{"compound": "C", "space_group": "Fd-3m", "system": "Cl on C's site, charge +2, 1 unpaired electron", "method": "PBEsol", "remark": "from a small supercell, whose images affect the defect strongly; the force constants are rough", "stretching force constant between Cl and C (the 3 nearest C) [eV/Å²]": 8.7, "stretching force constant between Cl and C (the 4th nearest C) [eV/Å²]": 10.7}